DFT results

At the r2SCAN level, Ir2Fe25 (I4/mmm, No. 139) (middle pair) (remark: doubtful: it includes the strain energy of another functional's geometry) shows an interaction energy of the pair (negative for attraction) of 11.11 eV.